DFT results

CrUO4 in Pbcn, orthorhombic by r2SCAN+U (remark: without LO-TO splitting) → ω_max(Γ) 725 cm^-1
Mg2Pd3O8 in C2/m, monoclinic by r2SCAN (remark: without LO-TO splitting) → ω_max(Γ) 676 cm^-1
Rb2AgTaS4 in Fddd, orthorhombic by r2SCAN+rVV10 (remark: without LO-TO splitting) → ω_max(Γ) 430 cm^-1
K2NiO2 in I4/mmm, tetragonal by r2SCAN+U (remark: without LO-TO splitting) → ω_max(Γ) 832 cm^-1
C6H12K2MnN8O16 in P-1, triclinic by r2SCAN+U+rVV10 (remark: without LO-TO splitting) → ω_max(Γ) 3742 cm^-1
AuSn in P21/m, monoclinic by r2SCAN (remark: without LO-TO splitting) → ω_max(Γ) 138 cm^-1
ScVF6 in Fm-3m by r2SCAN+U (remark: has imaginary modes; without LO-TO splitting) → ω_max(Γ) 662 cm^-1
SrIn2S4 in Cccm, orthorhombic by r2SCAN+rVV10 (remark: without LO-TO splitting) → ω_max(Γ) 373 cm^-1
SnAs4Te7 in P-3m1, trigonal by r2SCAN+rVV10 (remark: has imaginary modes; without LO-TO splitting) → ω_max(Γ) 198 cm^-1
GdZnSn2 in P4/nmm by r2SCAN (remark: without LO-TO splitting) → ω_max(Γ) 169 cm^-1
Rb2TlBi in P21/m, monoclinic by r2SCAN+rVV10 (remark: without LO-TO splitting) → ω_max(Γ) 102 cm^-1
ZnBeO2 in I-42d, tetragonal by r2SCAN (remark: without LO-TO splitting) → ω_max(Γ) 722 cm^-1